At the RPBE//r2SCAN+rVV10 level, the reaction Zr* + 4 F* + 2 H2(g) → Zr vacancy + ZrH2F2(g) + 2 HF(g) at a top Zr atom (originally bonded to 6 F) on amorphous ZrF4 model (A = 1.39 nm² per surface cell) (remark: r2SCAN+rVV10 missed its lab check on which materials etch; one site of one small amorphous model) shows an energy change of the overall reaction per etched atom of 5.68 eV.
At the HSE06-D3(BJ)//r2SCAN+rVV10 level, the reaction Pb* + 2 F* + TMEDA(g) → Pb vacancy + PbF2(TMEDA)(g) (TMEDA = tetramethylethylenediamine) at a top Pb atom (originally bonded to 7 F) on (111)-oriented β-PbF2 surface (A = 1.35 nm² per surface cell) (remark: not checked against measurements; the vacancy's form may be peculiar to r2SCAN+rVV10) shows an energy change of the overall reaction per etched atom of 1.85 eV.